{"compound": "CaB2GeO6", "space_group": "R-3, #148", "method": "DFT-LDA", "c13 [GPa]": 92.65, "c33 [GPa]": 169.9, "c44 [GPa]": 58.36, "Poisson's ratio (Voigt–Reuss–Hill average)": 0.285, "polycrystalline P-wave velocity [km/s]": 7.998, "polycrystalline transverse sound velocity [km/s]": 4.385}